First-principles data

AlCoMnPt [F4̄3m], (110) face, d_slab = 8.4 Å
functional: r2SCAN meta-GGA
net magnetic moment: 1.37 μB/atom

Mg₂Pd₈Zn [Cmmm], In replacing Mg (In_Mg), 1/6 substitution
functional: AM05
density of states within about 0.4 eV of the Fermi level: 0.751 states/eV per atom

AlB3N4 [R3m], (11-20) surface, 6.7 Å film
functional: BEEF-vdW
electron affinity: 3.50 eV

AgGaZn [I4mm], Al replacing Zn (Al_Zn), 1/9 substitution
functional: HSE06 hybrid DFT
remark: doubtful
substitution energy: 0.17 eV

BeS₅Zn₄ [I4̄m2], (100) face, d_slab = 5.6 Å
functional: r2SCAN meta-GGA
ionization energy: 6.17 eV

MgO₈V₂Zn₂ [C2/m]
functional: GGA-PBEsol
volume: 11.0 Å³/atom

Y3Cu2Ga7 [C2/m], neutral Ga vacancy (7-fold site), 36-atom cell
functional: GGA-PBEsol
remark: doubtful: it relaxed to a cell whose proportions differ from the given one's by over 8%
density of states within about 0.4 eV of the Fermi level: 0.402 states/eV per atom

Cl₆CsLaMn [P312]
functional: HSE06 hybrid DFT
calculated widest gap near the Fermi level: 5.274 eV
calculated gap between filled and empty levels: 5.274 eV
largest spin moment on one atom: 4.628 μB

K₂O₄OsRb [I4̄m2], (100) face, d_slab = 15.8 Å
functional: HSE06 hybrid DFT
net magnetic moment: 0.12 μB/atom

F₂O₂U [R3̄m], atomically thin sheet, 4 monolayers
functional: HISS+SOC
electron affinity: 5.05 eV

PtCuZn3Sn2 [P63/mmc], neutral Zn-on-Sn antisite, 42-atom cell, from the pure elements
functional: rMS-RPBEl
remark: doubtful: it includes the strain energy of another functional's geometry
formation energy: 0.03 eV

La₂O₅Te₂Zr₂ [I4/mmm], neutral vacant O site (Va_O) (4-fold site), vs. pure elements, 33 atoms/cell
functional: MACE-MPA-0 (machine-learned potential)
formation energy: 6.56 eV

In₂O₅Sr₂ [C2/m], (100) face, d_slab = 19.2 Å
functional: mBEEF
calculated smallest direct gap: 2.359 eV

Mn5Si3-type Zr5Si3 [P63/mcm], Co substituting for Si, 1 in 12
functional: DFT-LDA
density of states within about 0.4 eV of the Fermi level: 0.685 states/eV per atom

ordered PbS₀.₇₅Te₀.₂₅ [Cm], neutral vacant S site (Va_S) (4-fold site), simulation box of 32 atoms
functional: HSE06 hybrid DFT
calculated widest gap near the Fermi level: 0.363 eV
calculated gap between filled and empty levels: 0.363 eV

PtSe₈SnTi₂ [C2/m], atomically thin sheet, 1-layer-thick film
functional: HSE06+D3
cleavage energy: 0.27 J/m2

CaPb₄SeTe₄ [I4/m]
functional: GGA-PBEsol
volume: 32.1 Å³/atom

AlGa₅Sn [P4/mmm], neutral interstitial C atom (Cᵢ), simulation box of 28 atoms
functional: GGA-PBEsol
density of states within about 0.4 eV of the Fermi level: 0.428 states/eV per atom

AsC₂SnTa₄ [P6̄m2], (112̄0) face, d_slab = 6.5 Å
functional: r2SCAN meta-GGA
remark: doubtful
density of states within about 0.2 eV of the Fermi level: 0.373 states/eV per atom

ZrV2B2 [I4/mmm]
functional: GGA-PBEsol
density of states within about 0.2 eV of the Fermi level: 0.504 states/eV per atom
shear modulus (Hill average): 128.1 GPa
Young's modulus (Hill average): 322.5 GPa
elastic constant C11: 320.6 GPa
elastic constant C12: 233.4 GPa
elastic constant C13: 98.97 GPa

CdAt2 [R-3m]
functional: r²SCAN+D3(BJ)
hole mass (harmonic mean over directions): 0.680 m_e

CdZn3Te4 [Cm], (010) surface, 10.9 Å film
functional: HSE06 hybrid DFT
ionization energy: 5.71 eV

Pd₂Ta [Immm], Fe replacing Pd (Fe_Pd), 1/18 substitution
functional: r²SCAN+rVV10
remark: doubtful: it includes the strain energy of another functional's geometry
substitution energy: 1.35 eV

Bi₂Mg₂Sr [C2/m]
functional: r2SCAN meta-GGA
volume: 32.1 Å³/atom

CsPdRbSe₂ [C2/m]
functional: SevenNet-l3i5+D3(BJ) (machine-learned potential)
bulk modulus: 29 GPa

CdPbSeTe [P1], In replacing Pb (In_Pb) (next to 3 Se), 1/9 substitution
functional: DFT-LDA
remark: doubtful: it includes the strain energy of another functional's geometry
substitution energy: 0.19 eV

N₃YZr₂ [P3̄m1]
functional: r2SCAN meta-GGA
lattice constant a: 3.301 Å
lattice constant c: 8.121 Å
density: 6.791 g/cm³
mean distance to the nearest neighbour: 2.319 Å
shortest distance between two atoms: 2.299 Å

CCr₂Ir₂ [C2/m]
functional: MS-PBEl
density of states within about 0.4 eV of the Fermi level: 0.748 states/eV per atom

FeMn₂Ni₆Pd₃ [Amm2], neutral vacant Mn site (Va_Mn) (next to 7 Ni and 5 Pd), vs. pure elements, 24 atoms/cell
functional: MACE-MPA-0 (machine-learned potential)
formation energy: 1.83 eV

Al₆Ni₅Pt [Cmmm], neutral vacant Ni site (Va_Ni) (site 2 of 3), vs. pure elements, 36 atoms/cell
functional: r2SCAN meta-GGA
formation energy: 1.11 eV

ordered Sn₀.₅Si₂.₅Ge₂C [P1], neutral Sn-on-Ge antisite (Sn_Ge) (site 2 of 4), simulation box of 24 atoms
functional: r2SCAN meta-GGA
density of states within about 0.4 eV of the Fermi level: 0.171 states/eV per atom

CNVZr [R3̄m], (112̄0) face, d_slab = 4.6 Å
functional: HSE06 hybrid DFT
density of states within about 0.2 eV of the Fermi level: 0.271 states/eV per atom